First-principles data

Task: estimate the PET-OMat-S (machine-learned potential) result for the (11-20) surface of AuCu5Sn6 (P-31m) (3.6 Å film).
Answer: surface energy 0.61 J/m2